{"compound": "gaseous AuMe(CO)⁻", "system": "doublet, anion of: carbonyl(methyl)gold", "method": "ωB97X-D3(BJ)", "Au Hirshfeld charge [e]": -0.02, "Hirshfeld fragment charge of the CH3 ligand [e]": -0.43, "Hirshfeld fragment charge of CO [e]": -0.56, "Au Hirshfeld spin population": 0.17, "Hirshfeld spin population on the methyl ligand": 0.05, "Hirshfeld spin population of the CO ligand": 0.78}
{"compound": "W on Ni's site in amorphous Ni60Nb40", "system": "mean over sites", "method": "RPBE on r2SCAN geometries", "remark": "not checked against measurements; a learned potential made the glass; only 1 site gave a value; sites were chosen for an easy hop of the host's atom", "dopant–vacancy pair binding energy, adjacent Ni vacancy, positive if attractive [eV]": -0.07, "energy barrier for hopping into an adjacent Ni vacancy [eV]": 0.10}
{"compound": "oxygen vacancy in 5:1:3 amorphous In-Ga-Zn oxide (In:Ga:Zn cation ratio)", "system": "168-atom supercell, sample 2, EF at the CBM, referenced to ½O2", "method": "DD-PBE0", "remark": "a learned potential made the glass; not checked against measurements", "defect formation energy at the lowest-energy site, q = +2 [eV]": 2.20, "defect formation energy at the lowest-energy site, q = 0 [eV]": 2.29}
{"compound": "magnesium–manganese neutral-atom pair in isolation", "system": "lowest state found, repulsive part of V(R), classical collision of moving Mg with stationary Mn, lab-frame projectile energy", "method": "scalar-relativistic r2SCAN", "remark": "not checked against measurements", "nuclear stopping cross section per target atom at a projectile energy of 144 eV [eV Å²]": 181, "nuclear stopping cross section per target atom at a projectile energy of 433 eV [eV Å²]": 302, "nuclear stopping cross section per target atom at a projectile energy of 1442 eV [eV Å²]": 456, "nuclear stopping cross section per target atom at a projectile energy of 4327 eV [eV Å²]": 626}
{"compound": "monoclinic HfO2", "system": "B_{i}, spin-polarized, total moment 1 μB at charge state 0 and 0 μB at charge state -1", "method": "DD-r2SCAN", "remark": "one charge is never the lowest (negative U); one vibration describes it poorly; such barriers missed their lab check, and real ones can be far lower", "electron capture barrier Eb (classical, CCD, initial charge state q = 0) [eV]": 0.00, "electron capture barrier from Marcus theory (initial charge state 0) [eV]": 0.00}
{"compound": "wurtzite-type AlN with scandium substituted on 8.33% of the cation sites", "system": "(0001) film, biaxial strain ε = +1%, one quasi-random cation arrangement in an Al44Sc4N48 cell", "method": "r2SCAN+rVV10", "remark": "this method missed its lab check", "kt2 (electromechanical coupling) [%]": 12.5}
{"compound": "non-crystalline Ta2O5 with 4.7 surface OH groups per square nanometer", "system": "HfCl4 adsorbed on a full inhibitor layer of bis(dimethylamino)dimethylsilane (bound by SiMe2(NMe2)2 + H* → SiC4H12N* + C2H7N; 3.1 per nm²), cell footprint 1.27 nm²", "method": "r2SCAN+rVV10", "remark": "one patch of a glass that a learned potential made; the slab has a lower form", "closest approach of the molecule's Hf to any inhibitor H atom [Å]": 2.86, "height of the precursor Hf atom above the topmost heavy atom of the undisturbed layer [Å]": 1.5, "sum of the Bader net atomic charges over the adsorbed molecule [e]": -0.01}
{"compound": "amorphous SiO2 with 4.1 OH per nm²", "system": "reaction Ru(tmm)(CO)3 → Ru(tmm)(CO)2* + CO (Ru(tmm)(CO)3 = tricarbonyl(trimethylenemethane)ruthenium) at a full inhibitor layer of butyltrihydroxysilane (bound by Si(nBu)(OH)3 + H* → SiC4H11O2* + H2O; 2.8 per nm²), less one molecule per cell,, 1.45 nm² cell, gas at 10 Pa", "method": "transition-state theory on r2SCAN+rVV10", "remark": "not checked against measurements; one patch of a glass that a learned potential made; the slab has a lower form; with estimated vibrations", "log10 A (s⁻¹), reaction from the adsorbed state, 250 °C": 11.9, "lg(k/s⁻¹) for the reaction starting from the adsorbed state, 250 °C": -4.8}
{"compound": "gaseous RuH2(PF3)3", "system": "name: dihydridotris(trifluorophosphine)ruthenium", "method": "ωB97M-V//ωB97X-D3(BJ)", "Ru 4d AO contribution to the excess-electron MO (optimized anion) [%]": 41, "P 3p AO contribution to the excess-electron MO (optimized anion) [%]": 19, "P 3s AO contribution to the excess-electron MO (optimized anion) [%]": 14, "F 2p AO contribution to the excess-electron MO (optimized anion) [%]": 6, "Ru 5s AO contribution to the excess-electron MO (optimized anion) [%]": 6, "H 1s AO contribution to the excess-electron MO (optimized anion) [%]": 5}
{"compound": "hafnium zirconium oxide (HfZrO4)", "space_group": "Pc", "system": "H_{i}-Ti_{Hf} pair, polar orthorhombic phase, Hf and Zr in alternate (001) planes, charge +1, C1 symmetry, atom: the defect's H, with 1 O, 1 Ti and 1 Zr as neighbours", "method": "r²SCAN", "largest wavenumber from the one-atom partial Hessian (rest of the lattice frozen) [1/cm]": 3522, "Einstein wavenumber along the intermediate principal axis (all other atoms fixed) [1/cm]": 898, "ν̃_E (softest axis, all other atoms fixed) [1/cm]": 746}
{"compound": "interstitial Cl in amorphous In-Ga-Zn oxide (In:Ga:Zn = 3:1:1)", "system": "at a site where it rests at charge -1 as a chloride ion, with Cl bonded to In at 2.67 Å, In at 2.85 Å, In at 2.90 Å, Fermi level at the conduction band minimum, against ½Cl2", "method": "r²SCAN", "remark": "a learned potential made the glass; not checked against measurements; one site in one model", "defect formation energy, q = -1 [eV]": -0.54}
{"compound": "amorphous InGaZnO4 of low density (4.75 g/cm³)", "system": "O atom (bonded to 2 Ga and 1 Zn; 2.87 Å from the defect) at an O vacancy (charge +2; the missing O was bonded to 1 In and 2 Zn; nearest metals In at 2.3 Å, Zn at 2.5 Å, Zn at 2.8 Å, Ga at 3.2 Å and Ga at 3.4 Å)", "method": "r²SCAN", "remark": "such values missed their lab check; a learned potential made the glass", "¹⁷O C_Q [MHz]": 4.83, "η (EFG)": 0.06}
{"compound": "bare (001) surface of C54-TiSi2", "system": "In atom (in C2H6In; bonded to 2 C, and to 2 Si and 2 Ti of the surface) of reacted InMe3 (split into C2H6In (on Si and Ti) and CH3 (on Si)), coverage 0.64 × 10¹⁴ cm⁻²", "method": "r2SCAN ΔSCF on r2SCAN+rVV10 geometries", "remark": "not checked against measurements; the thin slab distorts; the surface is metastable, as it has a lower form; other products may be lower", "core-level In 3d5/2 binding-energy shift (relative to In bonded to 3 C in gaseous InMe3, after adding the adsorbate-free surface's work function) [eV]": -2.60, "initial-state part of the In 3d5/2 shift (relative to In bonded to 3 C in gaseous InMe3, after adding the adsorbate-free surface's work function) [eV]": 0.41, "final-state (screening) part of the In 3d5/2 shift (relative to In bonded to 3 C in gaseous InMe3, after adding the adsorbate-free surface's work function) [eV]": -3.01}
{"compound": "Si2CN4", "space_group": "Aea2", "system": "B on C's site", "method": "DD-RSH-CAM", "remark": "a lower state may be missing; this method missed its lab check", "(+/0) level relative to the valence band maximum [eV]": 0.63, "(+/0) level's depth below the conduction band minimum [eV]": 6.84, "(0/-) level relative to the valence band maximum [eV]": 2.59, "(0/-) level's depth below the conduction band minimum [eV]": 4.88}
{"compound": "gas-phase reaction BHBr2 → BHBr + Br", "method": "a collision-limit estimate on ωB97M-V//PBE0-D3(BJ)", "remark": "not checked against measurements", "upper-limit estimate of log10(k∞ / s⁻¹) at T = 200 °C": -30.3, "upper-limit estimate of log10(k∞ / s⁻¹) at T = 300 °C": -22.1, "upper-limit estimate of log10(k∞ / s⁻¹) at T = 400 °C": -16.4}
{"compound": "polar orthorhombic ZrO2 (space group Pca2₁)", "system": "0% biaxial strain in the (011) plane of the film", "method": "r²SCAN", "remark": "not checked against measurements", "theoretical VBM–CBM gap [eV]": 4.4}
{"compound": "4H-SiC", "system": "vanadium at the Si position, 4H polytype, quasi-cubic Si site, q = -1, spin moment 2 μB", "method": "r²SCAN", "V displacement from the ideal lattice site [Å]": 0.07}
{"compound": "the a fault with a vector of about [0.62 -0.62 0.62], which began as the antiphase boundary on (1 2 1) with displacement vector 1/2[1 -1 1] in CsCl-type OsAl", "method": "r²SCAN", "remark": "not checked against measurements; it slid to another displacement vector as it relaxed", "antiphase boundary energy [J m⁻²]": 0.568}
{"compound": "amorphous Si2N2O surface (NH2: 1.7 nm⁻², OH: 3.4 nm⁻², NH: 3.4 nm⁻²) with adsorbed CF2", "system": "molecular adsorption, coverage 0.85 nm⁻²", "method": "r2SCAN+rVV10", "remark": "one small patch, and a learned potential made the glass; the surface is metastable, as it has a lower form; at best metastable, as a reacted form is lower in r2SCAN+rVV10", "q_ads (Bader, net) [e]": -0.29, "adsorption-induced change in vacuum level, ΔE_vac [eV]": 0.57}
{"compound": "Ge", "space_group": "Fd-3m", "system": "O substituting for Ge at an extrinsic stacking fault (ESF) on (111), q = 0", "method": "r2SCAN (VASP)", "relaxation volume Ω_rel in the bulk-like region distant from the fault [Å^3]": -12.5}
{"compound": "(100)-oriented β-ZrF4 surface", "system": "reaction ZrI3* + F* + SiI4(g) → ZrI4* + SiFI3(g) at a top Zr atom (originally bonded to 6 F), simulation cell with a 1.54 nm² cross-section parallel to the surface", "method": "RPBE//r2SCAN+rVV10", "remark": "not checked against measurements", "ΔE_rxn for the ligand-uptake step [eV]": -0.58}
{"compound": "gas-phase reaction BH3 → BH2 + H", "method": "PBE0-D3(BJ)", "remark": "not checked against measurements", "enthalpy of reaction at 298 K [kJ/mol]": 423.9, "entropy of reaction at 298 K and 1 bar [J/(mol K)]": 120}
{"compound": "gas-phase reaction SiMe3(NHSiMe3) + HF → SiMe2F(NHSiMe3) + CH4", "method": "CCSD(T)//PBE0-D3(BJ)", "enthalpy of reaction at 298 K [kJ/mol]": -161.1}
{"compound": "MFM capacitor at 0 V (ferroelectric: tetragonal P4mm BaTiO3 (001), both electrodes: Rh (001))", "system": "16-cation-layer film, bottom/top termination TiO2/BaO, fcc-Rh strained to the film lattice, abrupt monodomain model, upward polarization obtained by spontaneous switching of the downward state", "method": "r2SCAN+rVV10", "remark": "not checked against measurements", "OOP polarization at E = 0 for the atomic configuration at the center of the film [μC/cm²]": 36.5, "electric displacement at the centre of the film [μC/cm²]": 37.0, "strain normal to the interface at the film's mid-thickness, taking bulk with the same in-plane lattice as zero [%]": 0.1, "mean bulk cation–anion polar displacement along the out-of-plane direction [Å]": 0.14}